DFT results

We ran r2SCAN ΔSCF on HSE06 geometries on a Si atom (bonded to 3 Si at 2.37 to 2.41 Å; 0.0 Å from the defect's centre; 1.0 Å into the Si from the interface) at a Si dangling bond (backed by three Si) (charge -1; 1.0 Å into the Si from the interface) in a stack of nitrided Si(001)/SiO2 stack (remark: atoms' shifts narrowly missed their lab check; one small model of the interface; the frozen core made Si's shifts 12% too large in test molecules) and found that its Si 2p BE shift (zero at the mean line inside defect-free Si) is -1.37 eV.